| compound | space group | system | functional | result | measured |
|---|---|---|---|---|---|
| hexagonal ZnSe | - | - | r2SCAN+D3(BJ) | calculated minimum direct energy gap 1.952 eV | band gap = 2.8 eV (wurtzite) |
| TiCrAlC | P-3m1, #164 | biaxially strained by -2% in the (0001) plane | r2SCAN meta-GGA | mean density of states in a window of roughly ±0.2 eV centred on E<sub>F</sub> 0.455 states/eV per atom | - |